Calculated properties

| Formula | Symmetry | Case | Functional | Remark | Volume [Å³/atom] |
|---|---|---|---|---|---|
| ZrSn | Cmcm | - | GGA-PBEsol | - | 22.4 |
| ordered chalcopyrite zinc tin phosphide | - | under biaxial strain of +1% in the (001) plane | GGA-PBEsol | - | 22.5 |
| W2GaC | R-3m | - | HSE | - | 13.1 |
| V2WSi6 | C222 | +2% axial strain in the [001] direction | HSE | - | 12.9 |
| Ti2CoAl5 | C2/m | - | r²SCAN | - | 14.9 |
| HfZr5GaSb2 | Amm2 | under biaxial strain of -3% in the (001) plane | PET-OMAD-S (machine-learned potential) | - | 20.6 |
| C2Cl16Si6 | P-1 | at 4.5 gigapascals | r2SCAN+rVV10 | - | 20.3 |
| NiLi2CuO4 | P2/m | - | GGA-PBEsol | doubtful | 8.5 |
| Mg2Ge2P3As | C2 | - | GGA-PBEsol | - | 22.6 |
| LiCuAg2Cl4 | Amm2 | - | r²SCAN | - | 22.8 |
| Ga4SbAs3 | Cm | - | N12 | - | 24.0 |
| C4H6O2Se2 | P-1 | - | HSE06+D3 | - | 11.8 |
| Fe2CoPt2Ni3 | Pmmm | -1.5% axial strain in the [100] direction | GGA-PBEsol | - | 11.9 |
| C12H10N2Te2 | P1 | at 1.5 GPa | rVV10 | - | 10.8 |
| Cu7Ag | Fm-3m | - | EAM (force field) | - | 12.7 |
| MgCd5Se3Te3 | Pm | - | r²SCAN | - | 31.6 |